| Formula | System | Functional | Remark | Result |
|---|---|---|---|---|
| amorphous HfO2 with 6.7 OH per nm² | band of the torsion of OH bonded to Hf (the lower in wavenumber of 2 such; one mode per cell), 1.2 nm² cell | r2SCAN+rVV10 | not checked against measurements; one small patch, and a learned potential made the glass; less sure, as it couples to atoms that were held | IR intensity per cell with the field normal to the surface 35 km/mol |
| β-Si3N4(0001) with 6.0 NH2 and 6.0 NH per nm² | etch step (*N)2(*NH)GeF + HCl(g) → (*N)2GeClF···*NH2 (HCl adding across the Ge-N back bond (to *NH); Ge in place of the reacting Si atom), 1.50 nm² cell | HSE06-D3(BJ)//r2SCAN+rVV10 with a CCSD(T) cluster correction | r2SCAN+rVV10 missed its lab check on barriers; a higher saddle may lie on the way | energy of the transition state with respect to the infinitely separated reactants 0.45 eV; E_a,rev (from an intermediate) 0.93 eV |
| V_O–2H complex near the interface of a-HfO2 on a-InGaZnO4 | 2.4 Å deep in a-InGaZnO4, measured from interface 1 | HISS | one site in one model; includes a wider rearrangement of the stack; not checked against measurements | total energy gain from adding 2 free H atoms, charge state +1 throughout 5.41 eV; total energy gain from adding 2 free H atoms, charge state 0 throughout 4.57 eV |
| a-InGaZnO4 at a low density of 4.75 g/cm³ | O atom (bonded to 1 In, 1 Ga and 1 Zn; 3.97 Å from the defect) at an O vacancy holding one H (charge +1; as H on metal; the missing O was bonded to 1 In, 1 Ga and 1 Zn; nearest metals In at 2.0 Å, Zn at 2.0 Å, Ga at 3.4 Å, In at 3.6 Å and Zn at 4.1 Å) | HSE06 on r2SCAN geometries | such values missed their lab check; a learned potential made the glass | oxygen-17 quadrupolar coupling C_Q -6.14 MHz |